ScRhAu2 [P4/mmm] was studied in LDA (remark: doubtful), where its avg. Fermi velocity vF equals 4.325 10⁵ m/s. Within optB86b-vdW, orthorhombic Al5PN2Sb2 [Imm2] is found to have a density of states N(E) averaged over approximately EF ± 0.2 eV of 0.298 states/eV per atom. trigonal Ga3Ca3Ge2SbO14 [P321] was studied in PBEsol, where its Hill shear modulus equals 34.42 GPa, its E_VRH equals 93.27 GPa, its elastic stiffness constant C11 equals 141.2 GPa, its elastic stiffness constant C12 equals 83.48 GPa and its elastic stiffness constant C13 equals 76.96 GPa. Within PET-MAD-S 1.6 (machine-learned potential), tetragonal Cd3BeSe4 [I-42m] is found to have an elastic stiffness constant C44 of 29.86 GPa, an isotropic Poisson ratio (VRH) of 0.326, a speed of sound (longitudinal, polycrystalline) of 3.919 km/s, a transverse acoustic velocity vT in polycrystalline form of 1.991 km/s and an elastic Debye temperature θD of 226.4 K. orthorhombic Hg4PbTe5 [Imm2] was studied in evGW0@r²SCAN, where its computed electronic band gap equals 0.99 eV. orthorhombic Ti2WHfC4 [Pmmm] was studied in PBEsol, where its cell volume per atom equals 10.5 Å³ per atom. KLiZnTe2 [I-4m2] was studied in PET-OMAD-S (machine-learned potential), where its Hill shear modulus equals 10.80 GPa, its E_VRH equals 27.93 GPa, its elastic stiffness constant C11 equals 54.30 GPa, its elastic stiffness constant C12 equals 7.02 GPa, its elastic stiffness constant C13 equals 11.64 GPa and its elastic stiffness constant C33 equals 35.86 GPa. monoclinic Zn2CdMgBa2Se6 [C2/m] (ε_biax = -1.6% in the (010) plane) was studied in PET-MAD-S 1.6 (machine-learned potential), where its total energy per atom referenced to zero strain equals 3.127 meV/atom and its mean in-plane stress (negative in compression) equals -1.220 GPa.